RPBE+D3 run on Ge3Si3N8 (space group C2) finished: theoretical smallest direct gap = 3.133 eV